First-principles data

h-boron nitride, N-site O, at the measured lattice, charge 0, spin 1/2, about Cs symmetry, nucleus: O with 3 B at 1.44 to 1.61 Å, part of the defect, 1.61 Å from the atom with the most spin by r²SCAN on HSE06 geometries => ¹⁷O nuclear quadrupole coupling e²Qq/h 4.72 MHz, atomic spin population (Voronoi partitioning) 0.055 electrons
alpha-aluminum oxide, O-site F complexed with a H interstitial defect, charge +1, spin 1/2, about C1 symmetry, nucleus: O with 4 Al at 1.86 to 1.98 Å and 1 H at 2.05 Å, 2.05 Å from the atom with the most spin by r²SCAN on HSE06 geometries (remark: this charge is never the stable one) => ¹⁷O nuclear quadrupole coupling e²Qq/h 2.14 MHz, atomic spin population (Voronoi partitioning) 0.042 electrons